WC gives Nb at the Mo position in a sheet of molybdenum(IV) selenide (x_Nb = 8.33%) a calculated max. energy gap near EF of 1.536 eV and a calculated E_LUMO − E_HOMO of 0.000 eV.
DFT (LDA) predicts that Al2NP (R3m) has a compression modulus of 118 GPa.
PBEsol+D3 gives K4HgP2 (R-3m) a calculated max. energy gap near EF of 0.929 eV and a calculated E_LUMO − E_HOMO of 0.929 eV.
DFT-PBE predicts that a (11-20)-oriented Hg₂CdS₃ surface (P3m1, no. 156) (4.2 Å thick) has an electron affinity of 4.12 eV.